Computed values

Q: What does MACE-MPA-0 (machine-learned potential) give for the (11-20) surface of Mg2Cd2S3Te in R3m (6.3 Å film)?
A: The surface energy is 0.36 J/m².

Task: estimate the HSE12 result for a (100) slab of monoclinic Ta9Nb2 in C2/m (d_slab = 7.7 Å) (remark: doubtful: it includes the strain energy of another functional's geometry).
Answer: surface energy 2.96 J/m²

Task: estimate the MS0 result for a (110) slab of double perovskite Ba2CaTeO6 (d_slab = 8.9 Å) (remark: doubtful: it includes the strain energy of another functional's geometry).
Answer: surface energy 1.21 J/m²

Task: estimate the r²SCAN result for a (001) slab of orthorhombic YbAuIn2 in Cmcm (d_slab = 3.8 Å) (remark: doubtful: it includes the strain energy of another functional's geometry).
Answer: surface energy 1.01 J/m²